First-principles data

PBEsol+D3(BJ) gives In_Be in wurtzite BeO (1/18 substitution) (remark: doubtful) a M_tot per cell of 0.258 μ_B and a maximum site-projected spin moment of 0.058 μ_B. GGA-PBEsol predicts that a neutral F vacancy (next to 2 Cd) in CsK2CdF5 (space group Immm) (36-atom cell) has a M_tot per cell of 1 μ_B and a maximum site-projected spin moment of 0.063 μ_B. r2SCAN+rVV10 gives Cl substituting for Se in Sr2Mn2OSe2F2 (space group I4/mmm) (1 in 8) (remark: doubtful) a M_tot per cell of 0.000 μ_B and a maximum site-projected spin moment of 4.086 μ_B. TM predicts that Hᵢ⁰ in simple hexagonal graphite (C) (supercell of 72 atoms) has a M_tot per cell of 1 μ_B and a maximum site-projected spin moment of 0.368 μ_B. mBEEF gives Pd substituting for Ni in Fe2Ir9Ni (space group P4/mmm) (1 in 4) (remark: doubtful: the cells may be in different spin or electronic states, so their differences needn't come from the stated change) a M_tot per cell of 29.62 μ_B. rVV10 predicts that a neutral H interstitial in WMo2VTe8 (space group P-6m2) (36-atom cell) (remark: doubtful: the moment doesn't fit the electron count, so bands are partly filled on this k-mesh) has a M_tot per cell of 1.707 μ_B and a maximum site-projected spin moment of 0.473 μ_B. optPBE-vdW gives Ru_Cu in tetragonal CuPN₂ (space group No. 122) (1/8 substitution) a M_tot per cell of 2.999 μ_B and a maximum site-projected spin moment of 1.918 μ_B. sX-LDA predicts that a neutral As vacancy (next to 3 Al and 1 In) in InAl2As3 (space group Cmc21) (36-atom cell) has a M_tot per cell of 1 μ_B and a maximum site-projected spin moment of 0.125 μ_B. GGA-PBEsol gives Bi substituting for C in CuBC4N4 (space group P-43m) (1 in 16) (remark: doubtful) a M_tot per cell of 0.333 μ_B and a maximum site-projected spin moment of 0.047 μ_B. SCAN0 gives a neutral As vacancy (site 1 of 2) in In3PAs2 (space group P63mc) (36-atom cell) a M_tot per cell of 1 μ_B and a maximum site-projected spin moment of 0.097 μ_B. mBEEF predicts that Fe_Ni in rhombohedral NiSnO₃ (space group No. 161) (1/8 substitution) has a M_tot per cell of 2.074 μ_B and a maximum site-projected spin moment of 3.681 μ_B. DFT-LDA gives V_Sb⁰ in tetragonal GaB₄P₄Sb (space group No. 82) (supercell of 40 atoms) (remark: doubtful) a M_tot per cell of 0.386 μ_B and a maximum site-projected spin moment of 0.067 μ_B. BEEF-vdW predicts that Ge substituting for Bi in CsLi2BiBr6 (space group R-3) (1 in 4) has a M_tot per cell of 0.999 μ_B and a maximum site-projected spin moment of 0.209 μ_B. GGA-PBEsol gives V_Bi⁰ in monoclinic NaLi₂LaBi₂ (space group No. 12) (supercell of 24 atoms) (remark: doubtful: the moment doesn't fit the electron count, so bands are partly filled on this k-mesh) a M_tot per cell of 0.696 μ_B and a maximum site-projected spin moment of 0.077 μ_B. SOGGA11 predicts that Mo substituting for In in In2Ge2O7 (space group I41/amd) (1 in 8) (remark: doubtful: the moment doesn't fit the electron count, so bands are partly filled on this k-mesh) has a M_tot per cell of 2.889 μ_B and a maximum site-projected spin moment of 2.352 μ_B. TASK gives N_O in tetragonal K₃FeO₂ (space group No. 92) (1/8 substitution) a M_tot per cell of 13 μ_B and a maximum site-projected spin moment of 3.324 μ_B. r²SCAN gives Ir_Li in layered LiNbO₂ (with 25% iridium) (remark: doubtful: the moment doesn't fit the electron count, so bands are partly filled on this k-mesh) a M_tot per cell of 1.747 μ_B and a maximum site-projected spin moment of 1.665 μ_B. r²SCAN predicts that V_I⁰ (site 4 of 4) in monoclinic TlAlI₄ (space group No. 14) (supercell of 24 atoms) has a M_tot per cell of 1 μ_B and a maximum site-projected spin moment of 0.260 μ_B. OFR2 predicts that Se_I in rhombohedral Ba₂AgO₆I (space group No. 148) (1/4 substitution) (remark: doubtful) has a M_tot per cell of 0.000 μ_B and a maximum site-projected spin moment of 0.000 μ_B. GGA-PBEsol gives a vanadium-on-zirconium substitution in monoclinic ZrSnS₄ (space group No. 4) (1/4 substitution) a M_tot per cell of 1 μ_B and a maximum site-projected spin moment of 0.759 μ_B. r2SCAN+rVV10 gives Si_Mn⁰ in melilite-type Sr₂MnSi₂O₇ (supercell of 48 atoms) (remark: doubtful: the moment doesn't fit the electron count, so bands are partly filled on this k-mesh) a M_tot per cell of 14.08 μ_B and a maximum site-projected spin moment of 4.205 μ_B. PBEsol+SOC predicts that Fe_Ge in CaIrO3-type MgGeO₃ (with 25% iron) has a M_tot per cell of 1.999 μ_B, a maximum site-projected spin moment of 1.645 μ_B and a magnitude of the largest atomic orbital magnetic moment of 0.020 μ_B. PBEsol+SOC gives Rh substituting for Pb in galena (PbS) (space group Fm-3m) (1 in 16) (remark: doubtful) a M_tot per cell of 0.883 μ_B, a maximum site-projected spin moment of 0.287 μ_B and a magnitude of the largest atomic orbital magnetic moment of 0.069 μ_B. r²SCAN predicts that As_O (next to 2 Ge and 1 Pd) in a sheet of Pd₂GeO₆ (1/30 substitution) has a M_tot per cell of 1 μ_B and a maximum site-projected spin moment of 0.351 μ_B. r²SCAN gives As_S in orthorhombic MgCd₃S₂Se₂ (space group No. 42) (1/8 substitution) a M_tot per cell of 1 μ_B and a maximum site-projected spin moment of 0.394 μ_B. BEEF-vdW predicts that In_Hg in trigonal Mg₂Cd₃HgTe₆ (space group No. 156) (1/4 substitution) (remark: doubtful: the moment doesn't fit the electron count, so bands are partly filled on this k-mesh) has a M_tot per cell of 0.556 μ_B and a maximum site-projected spin moment of 0.098 μ_B. r²SCAN gives Mg substituting for Tl in TlCl (space group Fm-3m) (1 in 16) (remark: doubtful) a M_tot per cell of 0.294 μ_B and a maximum site-projected spin moment of 0.010 μ_B. GGA-PBEsol predicts that Ga_Ge in monoclinic SrZrGe₂O₇ (space group No. 5) (1/6 substitution) has a M_tot per cell of 1 μ_B and a maximum site-projected spin moment of 0.349 μ_B. GGA-PBEsol gives V_Sr⁰ in cubic Sr₃GeO₅ (space group No. 215) (supercell of 36 atoms) a M_tot per cell of 2 μ_B and a maximum site-projected spin moment of 0.597 μ_B. HLE16 gives a neutral Ba vacancy in LiBa4Ta3O12 (space group Im-3m) (40-atom cell) a M_tot per cell of 2 μ_B and a maximum site-projected spin moment of 0.184 μ_B. r2SCAN+rVV10 predicts that P_O (site 2 of 3) in monoclinic CaSeO₃ (space group No. 14) (1/24 substitution) has a M_tot per cell of 1 μ_B and a maximum site-projected spin moment of 0.397 μ_B. r²SCAN predicts that Bi_Se in tetragonal ordered Mg₀.₅Cd₀.₅Se (space group No. 115) (1/16 substitution) has a M_tot per cell of 1 μ_B and a maximum site-projected spin moment of 0.287 μ_B.